First-principles data

| Compound | Symmetry | Theory | n-type doping limit below the conduction band minimum [eV] | p-type dopability limit above the valence band edge [eV] |
|---|---|---|---|---|
| AgIn2AsSe2 | I-4m2 | the study of doping limits (r2SCAN+rVV10, against HSE06's band edges) | -0.39 | 0.37 |
| TlPt2Se3 | P-3m1 | the study of doping limits (r2SCAN+rVV10, against HSE06's band edges) | -0.31 | -1.00 |
| spinel HgAl2S4 | - | the study of doping limits (r2SCAN, against HSE06's band edges) | 0.28 | 1.17 |
| ZnSn(BO3)2 | R-3 | the study of doping limits (r2SCAN, against HSE06's band edges) | 0.66 | 1.91 |